DFT results

| Compound | Space group | Functional | Bulk modulus K [GPa] |
|---|---|---|---|
| AgHgAsO4 | Fdd2 | r2SCAN+rVV10 | 79 |
| TaNbO5 | Pnma, #62 | r²SCAN | 109 |
| Ti2CSe | P63/mmc, #194 | r²SCAN | 172 |
| Ca6Mg2O | Fm-3m, #225 | r²SCAN | 30 |
| Cu2BeSnTe4 | I-42m, #121 | r2SCAN+rVV10 | 56 |
| Zn2Sn2Sb3P | C2, #5 | r2SCAN+rVV10 | 55 |
| MnCr2S4 | C2/m, #12 | r²SCAN | 71 |
| BaSr3Sn4O12 | Pm | r²SCAN | 160 |
| V2ZnC | P63/mmc, #194 | r²SCAN | 176 |
| Na2VO3 | C2/c, #15 | r²SCAN | 99 |
| Ag2SiTe2Se | Cmc21 | r2SCAN+rVV10 | 49 |
| La4N3F | Pm-3m | r²SCAN | 123 |